At the HSE06-D3(BJ)//r²SCAN+rVV10 level, the reaction Ru(PhEt)(Et-chd) → Ru(PhEt)* + Et-chd (Ru(PhEt)(Et-chd) = (1-ethyl-1,4-cyclohexadiene)(ethylbenzene)ruthenium) at a full inhibitor layer of (dimethylamino)trimethylsilane (bound by SiMe3(NMe2) + H* → SiC3H9* + C2H7N; 2.8 per nm²), less one molecule per cell, on amorphous SiO₂ surface bearing 4.1 OH groups per nm² (supercell area of 1.45 nm²) (remark: not checked against measurements; from a constrained structure, not a true saddle; one patch of a glass that a learned potential made; the constraint may raise the top; the slab has a lower form; the true top may be higher) shows an apparent barrier (transition state vs. separated reactants) of 1.92 eV, a transition-state energy relative to the adsorbed state of 2.86 eV and a ΔETS, inhibited minus uninhibited surface, each at its best site of 1.56 eV.